Relaxed structures from a DFT study of C on N's site at the threading edge (a-type) dislocation in AlN (P63mc)

They can include metastable forms and reference structures, such as a clean host or a free molecule. Learned potentials proposed many of the starting structures, and made any amorphous part.

The defect in the dipole's cell (Al340CN339, net moment 1 μB), relaxed in r2SCAN:
680
Lattice="26.4386 0 -0.0002 1.6211 26.9622 -0.0001 0 0 9.9566" pbc="T T T"
Al 20.703 13.588 0
Al 17.784 13.774 0
Al 19.308 16.432 0.005
Al 16.403 16.665 0.004
Al 18.028 19.328 0.006
Al 15.061 19.508 0.004
Al 20.857 19.099 0.263
C 21.034 20.913 1.403
N 8.979 9.049 1.824
N 23.4 19.016 1.823
N 22.191 0.131 1.9
N 18.92 0.156 1.905
N 15.601 0.338 1.905
N 25.512 0.269 1.896
N 2.395 0.44 1.895
N 12.28 0.547 1.904
N 5.708 0.603 1.899
N 8.992 0.66 1.903
N 20.571 2.8 1.898
N 23.806 2.821 1.897
N 0.65 2.943 1.897
N 17.329 2.875 1.902
N 3.968 3.114 1.899
N 14.03 3.053 1.903
N 7.327 3.309 1.903
N 10.676 3.281 1.905
N 19.011 5.499 1.898
N 22.187 5.468 1.895
N 25.375 5.519 1.895
N 15.809 5.613 1.903
N 2.168 5.654 1.899
N 12.529 5.829 1.91
N 5.468 5.873 1.908
N 8.986 6.238 1.936
N 20.657 8.174 1.889
N 23.72 8.179 1.887
N 17.614 8.262 1.891
N 26.772 8.279 1.885
N 14.625 8.44 1.887
N 3.332 8.47 1.881
N 11.748 8.719 1.863
N 6.202 8.759 1.858
N 19.204 10.933 1.885
N 22.187 10.873 1.881
N 25.17 10.943 1.878
N 1.676 11.129 1.878
N 16.264 11.113 1.887
N 4.581 11.376 1.872
N 13.365 11.351 1.88
N 7.481 11.613 1.859
N 10.475 11.602 1.862
N 20.706 13.582 1.878
N 23.66 13.595 1.87
N 17.79 13.78 1.889
N 26.577 13.791 1.873
N 3.049 14.028 1.873
N 14.889 14.017 1.888
N 5.98 14.23 1.871
N 11.967 14.222 1.878
N 8.976 14.296 1.872
N 22.173 16.197 1.856
N 19.293 16.396 1.886
N 25.051 16.43 1.859
N 1.516 16.687 1.867
N 16.414 16.687 1.894
N 4.465 16.874 1.872
N 13.474 16.874 1.885
N 7.465 16.971 1.876
N 10.482 16.971 1.88
N 18.093 19.325 1.897
N 26.307 19.328 1.852
N 2.864 19.509 1.872
N 15.083 19.516 1.894
N 5.907 19.623 1.879
N 12.041 19.63 1.889
N 8.976 19.666 1.884
N 19.981 21.864 1.873
N 24.276 21.857 1.871
N 16.867 22.093 1.904
N 27.48 22.07 1.881
N 4.224 22.22 1.884
N 13.709 22.249 1.898
N 7.395 22.309 1.888
N 10.554 22.32 1.893
N 22.167 24.358 1.909
N 18.781 24.576 1.911
N 25.577 24.557 1.891
N 2.461 24.742 1.89
N 15.463 24.802 1.904
N 5.736 24.891 1.892
N 12.208 24.939 1.9
N 8.978 24.968 1.896
Al 24.949 18.21 2.442
Al 22.837 20.718 2.39
Al 25.954 21.094 2.45
Al 22.189 1.947 2.475
Al 18.94 1.975 2.478
Al 15.647 2.142 2.48
Al 25.472 2.063 2.476
Al 2.342 2.228 2.477
Al 5.675 2.405 2.478
Al 12.318 2.353 2.481
Al 8.995 2.474 2.479
Al 20.592 4.603 2.48
Al 23.79 4.622 2.479
Al 0.581 4.733 2.48
Al 17.387 4.678 2.482
Al 14.131 4.846 2.485
Al 3.857 4.899 2.482
Al 7.227 5.102 2.5
Al 10.787 5.07 2.507
Al 19.107 7.297 2.486
Al 22.19 7.265 2.483
Al 25.278 7.315 2.483
Al 1.906 7.443 2.485
Al 16.052 7.408 2.489
Al 4.899 7.634 2.487
Al 13.058 7.598 2.49
Al 7.712 7.937 2.497
Al 10.223 7.906 2.494
Al 20.68 9.964 2.486
Al 23.698 9.97 2.483
Al 17.682 10.056 2.489
Al 26.698 10.074 2.481
Al 14.734 10.24 2.486
Al 3.211 10.267 2.479
Al 6.11 10.53 2.477
Al 11.835 10.498 2.479
Al 8.975 10.747 2.476
Al 22.188 12.649 2.483
Al 19.201 12.713 2.489
Al 25.169 12.726 2.477
Al 1.662 12.925 2.475
Al 16.272 12.907 2.488
Al 13.365 13.141 2.484
Al 4.573 13.162 2.475
Al 7.492 13.362 2.48
Al 10.454 13.353 2.482
Al 20.691 15.335 2.492
Al 23.669 15.358 2.479
Al 17.78 15.564 2.497
Al 26.575 15.583 2.468
Al 3.044 15.821 2.471
Al 14.886 15.811 2.488
Al 5.987 16.003 2.477
Al 11.952 15.996 2.485
Al 8.972 16.065 2.481
Al 22.066 17.928 2.454
Al 19.446 18.168 2.467
Al 1.422 18.481 2.461
Al 16.515 18.475 2.492
Al 4.415 18.658 2.471
Al 13.526 18.657 2.485
Al 7.45 18.751 2.476
Al 10.496 18.751 2.481
Al 18.351 21.087 2.488
Al 2.677 21.287 2.464
Al 15.236 21.301 2.482
Al 5.831 21.406 2.471
Al 12.108 21.415 2.48
Al 8.974 21.451 2.476
Al 20.409 23.641 2.471
Al 23.96 23.626 2.454
Al 27.294 23.846 2.462
Al 17.055 23.881 2.479
Al 4.134 24.004 2.468
Al 13.798 24.039 2.479
Al 7.371 24.098 2.473
Al 10.582 24.111 2.477
Al 22.174 26.22 2.47
Al 25.507 26.349 2.471
Al 18.843 26.391 2.473
Al 2.394 26.526 2.472
Al 15.518 26.601 2.479
Al 5.702 26.683 2.473
Al 12.233 26.74 2.478
Al 8.978 26.767 2.476
N 7.684 7.84 4.347
N 10.257 7.82 4.348
N 8.974 10.717 4.333
N 22.161 17.905 4.307
N 25.004 18.183 4.315
N 22.786 20.687 4.309
N 18.937 1.999 4.39
N 22.19 1.969 4.387
N 25.473 2.089 4.384
N 15.642 2.171 4.391
N 2.343 2.258 4.386
N 5.679 2.431 4.392
N 12.313 2.379 4.396
N 8.995 2.496 4.394
N 20.593 4.616 4.385
N 23.79 4.637 4.383
N 17.39 4.693 4.388
N 0.577 4.752 4.383
N 3.852 4.92 4.388
N 14.134 4.867 4.392
N 7.238 5.131 4.397
N 10.767 5.105 4.398
N 19.111 7.295 4.379
N 22.19 7.266 4.377
N 25.273 7.315 4.375
N 1.891 7.436 4.371
N 16.066 7.4 4.378
N 4.867 7.608 4.365
N 13.09 7.574 4.37
N 17.678 10.044 4.377
N 20.677 9.957 4.375
N 23.699 9.962 4.371
N 26.703 10.06 4.368
N 3.217 10.246 4.366
N 14.731 10.221 4.375
N 6.114 10.499 4.356
N 11.831 10.47 4.361
N 22.184 12.641 4.369
N 19.191 12.703 4.375
N 25.179 12.708 4.363
N 1.679 12.902 4.363
N 16.261 12.893 4.378
N 4.589 13.138 4.362
N 13.353 13.119 4.372
N 7.5 13.341 4.354
N 10.446 13.332 4.358
N 20.681 15.339 4.374
N 23.677 15.338 4.357
N 17.779 15.564 4.385
N 26.594 15.556 4.353
N 3.06 15.799 4.361
N 14.877 15.792 4.378
N 5.998 15.988 4.362
N 11.945 15.98 4.37
N 8.973 16.053 4.364
N 19.375 18.217 4.352
N 1.443 18.464 4.354
N 16.496 18.471 4.382
N 4.424 18.649 4.364
N 13.519 18.648 4.379
N 7.453 18.747 4.369
N 10.496 18.746 4.374
N 18.423 21.105 4.396
N 25.925 21.094 4.366
N 2.667 21.293 4.373
N 15.257 21.303 4.391
N 5.83 21.414 4.376
N 12.116 21.42 4.385
N 8.977 21.457 4.379
N 20.408 23.672 4.387
N 23.927 23.664 4.377
N 17.065 23.903 4.397
N 27.284 23.871 4.377
N 4.132 24.025 4.38
N 7.373 24.115 4.382
N 10.585 24.125 4.386
N 13.803 24.054 4.391
N 22.168 26.248 4.393
N 18.839 26.432 4.388
N 25.504 26.378 4.385
N 2.394 26.556 4.383
N 15.516 26.627 4.394
N 5.705 26.71 4.386
N 8.981 26.788 4.388
N 12.233 26.76 4.391
Al 12.539 5.838 4.946
Al 5.451 5.881 4.942
Al 8.978 6.296 4.865
Al 8.977 8.99 4.946
Al 23.481 19.029 4.901
Al 26.321 19.312 4.948
Al 24.173 21.84 4.909
Al 18.919 0.193 4.966
Al 22.197 0.162 4.96
Al 25.512 0.296 4.961
Al 15.593 0.378 4.969
Al 2.394 0.468 4.963
Al 5.707 0.626 4.963
Al 12.275 0.573 4.967
Al 8.99 0.679 4.964
Al 20.573 2.822 4.965
Al 23.81 2.845 4.963
Al 17.328 2.901 4.966
Al 0.65 2.968 4.963
Al 3.965 3.139 4.962
Al 14.027 3.081 4.965
Al 7.325 3.334 4.957
Al 10.673 3.309 4.958
Al 19.016 5.51 4.967
Al 22.189 5.48 4.966
Al 25.373 5.532 4.963
Al 15.818 5.624 4.963
Al 2.157 5.666 4.958
Al 20.659 8.173 4.971
Al 23.72 8.179 4.969
Al 17.618 8.257 4.973
Al 26.769 8.275 4.967
Al 14.631 8.426 4.972
Al 3.324 8.456 4.966
Al 6.206 8.722 4.959
Al 11.744 8.685 4.962
Al 19.2 10.925 4.978
Al 22.187 10.867 4.974
Al 25.177 10.932 4.969
Al 1.686 11.111 4.965
Al 16.257 11.097 4.976
Al 13.352 11.328 4.971
Al 4.593 11.352 4.964
Al 7.491 11.584 4.964
Al 10.462 11.573 4.966
Al 20.703 13.58 4.983
Al 23.668 13.583 4.973
Al 17.783 13.77 4.982
Al 26.592 13.772 4.962
Al 3.064 14.006 4.962
Al 14.873 13.994 4.976
Al 5.993 14.21 4.965
Al 11.952 14.2 4.972
Al 8.974 14.28 4.967
Al 22.185 16.206 4.987
Al 19.303 16.421 4.996
Al 25.068 16.417 4.953
Al 1.528 16.668 4.957
Al 16.401 16.667 4.984
Al 4.474 16.859 4.964
Al 13.463 16.855 4.978
Al 7.467 16.96 4.967
Al 10.477 16.959 4.972
Al 18.043 19.314 5.004
Al 2.865 19.5 4.96
Al 15.067 19.506 4.984
Al 5.906 19.62 4.966
Al 12.035 19.624 4.975
Al 8.973 19.663 4.97
Al 16.872 22.114 4.992
Al 27.451 22.077 4.95
Al 4.215 22.23 4.962
Al 7.392 22.318 4.966
Al 10.554 22.328 4.97
Al 13.713 22.257 4.977
Al 22.188 24.415 4.964
Al 25.567 24.574 4.957
Al 18.758 24.652 4.983
Al 2.455 24.764 4.96
Al 15.458 24.829 4.975
Al 5.734 24.911 4.964
Al 8.977 24.984 4.966
Al 12.206 24.956 4.97
Al 20.894 18.926 5.079
Al 19.936 22.014 5.099
N 11.748 8.72 6.841
N 6.202 8.758 6.836
N 8.979 9.049 6.803
N 4.582 11.375 6.85
N 7.482 11.613 6.838
N 10.476 11.602 6.841
N 26.582 13.785 6.849
N 5.981 14.229 6.849
N 25.074 16.418 6.832
N 1.525 16.685 6.847
N 23.543 18.985 6.769
N 26.358 19.33 6.835
N 2.883 19.511 6.848
N 24.247 21.857 6.812
N 27.479 22.075 6.849
N 22.192 0.136 6.879
N 18.92 0.168 6.884
N 25.511 0.268 6.874
N 2.395 0.44 6.873
N 15.595 0.354 6.883
N 5.707 0.603 6.877
N 12.278 0.55 6.882
N 8.991 0.661 6.881
N 20.572 2.805 6.876
N 23.807 2.823 6.875
N 0.65 2.943 6.875
N 17.329 2.88 6.881
N 3.968 3.114 6.877
N 14.027 3.058 6.882
N 7.327 3.31 6.881
N 10.675 3.282 6.883
N 19.011 5.502 6.876
N 22.187 5.471 6.873
N 25.375 5.52 6.873
N 15.809 5.616 6.882
N 2.168 5.654 6.878
N 12.528 5.831 6.888
N 5.468 5.872 6.886
N 8.986 6.238 6.914
N 20.658 8.178 6.868
N 23.72 8.182 6.865
N 17.615 8.266 6.869
N 26.772 8.28 6.864
N 14.626 8.443 6.866
N 3.332 8.47 6.859
N 19.207 10.944 6.865
N 22.186 10.882 6.86
N 25.169 10.945 6.857
N 1.678 11.126 6.855
N 16.267 11.12 6.866
N 13.365 11.352 6.858
N 20.71 13.611 6.859
N 23.659 13.606 6.85
N 17.798 13.8 6.869
N 3.051 14.026 6.852
N 14.889 14.018 6.865
N 11.967 14.221 6.856
N 8.977 14.296 6.85
N 22.184 16.258 6.853
N 19.308 16.478 6.879
N 16.407 16.692 6.871
N 4.47 16.874 6.851
N 13.472 16.873 6.865
N 7.466 16.971 6.854
N 10.481 16.971 6.859
N 20.875 19.118 6.854
N 18.015 19.344 6.878
N 15.055 19.521 6.871
N 5.913 19.624 6.856
N 12.033 19.631 6.866
N 8.975 19.667 6.861
N 19.978 21.956 6.886
N 16.862 22.103 6.88
N 4.226 22.222 6.861
N 7.395 22.31 6.866
N 10.553 22.321 6.871
N 13.707 22.251 6.876
N 22.17 24.38 6.889
N 18.761 24.632 6.889
N 25.571 24.551 6.871
N 2.461 24.742 6.867
N 15.46 24.808 6.883
N 5.737 24.892 6.87
N 12.207 24.94 6.878
N 8.978 24.969 6.874
Al 26.588 15.571 7.447
Al 25.031 18.187 7.434
Al 1.456 18.48 7.443
Al 23.007 20.604 7.449
Al 18.406 21.113 7.443
Al 25.97 21.093 7.424
Al 2.68 21.289 7.438
Al 5.833 21.407 7.448
Al 23.945 23.625 7.437
Al 27.294 23.847 7.44
Al 4.135 24.005 7.446
Al 25.505 26.347 7.447
Al 2.394 26.526 7.449
Al 22.19 1.95 7.454
Al 18.941 1.982 7.457
Al 25.472 2.062 7.454
Al 2.342 2.229 7.455
Al 15.643 2.151 7.46
Al 5.675 2.405 7.456
Al 12.317 2.356 7.459
Al 8.995 2.474 7.457
Al 20.592 4.605 7.459
Al 23.79 4.623 7.458
Al 0.58 4.734 7.458
Al 17.387 4.681 7.461
Al 3.857 4.899 7.461
Al 14.13 4.85 7.464
Al 7.227 5.102 7.478
Al 10.786 5.071 7.485
Al 19.107 7.3 7.465
Al 22.19 7.268 7.462
Al 25.277 7.317 7.461
Al 1.905 7.443 7.463
Al 16.053 7.411 7.467
Al 4.9 7.634 7.465
Al 13.059 7.6 7.469
Al 7.713 7.937 7.475
Al 10.224 7.906 7.472
Al 20.68 9.969 7.465
Al 23.697 9.973 7.461
Al 17.685 10.062 7.467
Al 26.697 10.075 7.459
Al 14.737 10.243 7.464
Al 3.212 10.265 7.457
Al 6.11 10.529 7.455
Al 11.835 10.499 7.458
Al 8.975 10.747 7.454
Al 19.207 12.729 7.468
Al 22.186 12.661 7.463
Al 25.168 12.729 7.456
Al 1.665 12.921 7.453
Al 16.279 12.918 7.466
Al 13.367 13.141 7.462
Al 4.575 13.16 7.454
Al 7.493 13.362 7.458
Al 10.454 13.353 7.461
Al 20.696 15.38 7.469
Al 23.672 15.373 7.455
Al 17.796 15.595 7.471
Al 3.051 15.818 7.45
Al 14.886 15.81 7.467
Al 5.99 16.002 7.455
Al 11.951 15.995 7.463
Al 8.972 16.064 7.459
Al 22.154 18.004 7.485
Al 19.405 18.283 7.51
Al 16.483 18.483 7.472
Al 4.426 18.658 7.45
Al 13.513 18.657 7.465
Al 7.452 18.751 7.455
Al 10.493 18.751 7.459
Al 15.241 21.303 7.46
Al 12.108 21.416 7.458
Al 8.974 21.451 7.454
Al 20.392 23.649 7.455
Al 17.06 23.889 7.455
Al 13.798 24.041 7.457
Al 7.372 24.098 7.451
Al 10.582 24.112 7.455
Al 22.174 26.227 7.451
Al 18.837 26.415 7.461
Al 15.517 26.606 7.457
Al 5.702 26.683 7.451
Al 12.233 26.741 7.456
Al 8.978 26.767 7.454
N 23.034 20.675 9.242
N 1.89 7.436 9.35
N 4.867 7.608 9.343
N 13.09 7.574 9.348
N 7.684 7.84 9.325
N 10.257 7.82 9.326
N 23.698 9.963 9.349
N 26.701 10.061 9.346
N 3.217 10.246 9.345
N 6.114 10.499 9.334
N 11.831 10.47 9.34
N 8.974 10.717 9.311
N 22.184 12.644 9.346
N 25.175 12.713 9.341
N 1.679 12.9 9.342
N 4.589 13.138 9.34
N 7.5 13.341 9.333
N 10.446 13.332 9.336
N 20.682 15.347 9.343
N 23.667 15.356 9.331
N 26.595 15.551 9.334
N 3.061 15.797 9.339
N 5.999 15.987 9.34
N 11.944 15.98 9.348
N 8.973 16.052 9.343
N 25.016 18.169 9.314
N 1.452 18.462 9.335
N 4.428 18.649 9.344
N 7.454 18.746 9.348
N 25.991 21.106 9.338
N 2.685 21.295 9.349
N 18.937 1.995 9.37
N 22.19 1.968 9.366
N 25.474 2.091 9.362
N 15.643 2.169 9.372
N 2.344 2.259 9.364
N 5.679 2.432 9.37
N 12.313 2.379 9.374
N 8.995 2.496 9.373
N 20.593 4.615 9.363
N 23.789 4.637 9.361
N 17.39 4.692 9.366
N 0.577 4.753 9.361
N 3.852 4.921 9.366
N 14.135 4.866 9.371
N 7.238 5.131 9.375
N 10.767 5.105 9.376
N 19.112 7.295 9.357
N 22.189 7.266 9.355
N 25.273 7.316 9.353
N 16.066 7.4 9.356
N 17.678 10.045 9.354
N 20.677 9.958 9.353
N 14.731 10.221 9.353
N 19.192 12.706 9.353
N 16.263 12.894 9.355
N 13.353 13.119 9.35
N 17.782 15.568 9.356
N 14.876 15.79 9.358
N 22.107 17.982 9.368
N 19.384 18.241 9.406
N 16.482 18.467 9.367
N 13.513 18.648 9.359
N 10.494 18.745 9.353
N 18.369 21.107 9.358
N 15.246 21.305 9.371
N 5.835 21.414 9.354
N 12.112 21.42 9.363
N 8.977 21.457 9.358
N 20.409 23.656 9.383
N 23.947 23.665 9.361
N 17.062 23.905 9.378
N 27.295 23.877 9.357
N 4.136 24.027 9.358
N 7.374 24.115 9.361
N 10.585 24.126 9.364
N 13.801 24.056 9.37
N 22.17 26.239 9.375
N 18.841 26.422 9.379
N 25.508 26.383 9.362
N 2.396 26.56 9.361
N 15.515 26.628 9.373
N 5.706 26.711 9.364
N 8.981 26.789 9.367
N 12.232 26.761 9.37
Al 8.978 6.296 9.844
Al 18.921 0.186 9.943
Al 22.198 0.159 9.937
Al 25.514 0.299 9.939
Al 15.595 0.371 9.948
Al 2.396 0.47 9.941
Al 5.708 0.627 9.942
Al 12.276 0.573 9.945
Al 8.99 0.68 9.943
Al 20.573 2.82 9.944
Al 23.81 2.844 9.941
Al 17.329 2.899 9.944
Al 0.65 2.969 9.941
Al 3.966 3.14 9.94
Al 14.028 3.08 9.943
Al 7.325 3.334 9.935
Al 10.674 3.309 9.936
Al 19.016 5.51 9.945
Al 22.188 5.48 9.944
Al 25.372 5.533 9.941
Al 15.818 5.624 9.941
Al 2.157 5.667 9.937
Al 12.54 5.838 9.924
Al 5.452 5.881 9.92
Al 20.659 8.174 9.95
Al 23.72 8.18 9.947
Al 26.768 8.276 9.945
Al 3.324 8.456 9.945
Al 6.206 8.722 9.937
Al 11.744 8.685 9.94
Al 8.977 8.99 9.924
Al 25.175 10.935 9.947
Al 1.686 11.111 9.945
Al 13.352 11.327 9.949
Al 4.593 11.352 9.943
Al 7.491 11.584 9.942
Al 10.462 11.572 9.945
Al 23.663 13.595 9.949
Al 26.593 13.77 9.943
Al 3.064 14.005 9.941
Al 5.993 14.21 9.944
Al 8.974 14.279 9.945
Al 25.069 16.409 9.938
Al 1.528 16.666 9.936
Al 4.474 16.858 9.943
Al 7.467 16.96 9.946
Al 23.497 19.033 9.903
Al 26.331 19.319 9.922
Al 2.87 19.502 9.94
Al 5.909 19.62 9.945
Al 8.973 19.664 9.949
Al 24.262 21.849 9.909
Al 19.995 21.894 9.909
Al 27.482 22.084 9.935
Al 4.224 22.232 9.941
Al 7.394 22.319 9.945
Al 10.554 22.328 9.949
Al 22.189 24.394 9.935
Al 25.576 24.582 9.933
Al 2.46 24.769 9.939
Al 15.459 24.828 9.95
Al 5.736 24.913 9.942
Al 8.978 24.985 9.945
Al 12.205 24.957 9.947
Al 17.618 8.257 9.951
Al 14.631 8.426 9.95
Al 19.2 10.927 9.955
Al 22.187 10.87 9.952
Al 16.257 11.098 9.953
Al 14.873 13.993 9.954
Al 11.952 14.2 9.95
Al 22.171 16.239 9.953
Al 13.463 16.854 9.955
Al 10.477 16.959 9.95
Al 12.033 19.625 9.954
Al 16.87 22.113 9.953
Al 13.709 22.258 9.952
Al 18.772 24.621 9.951
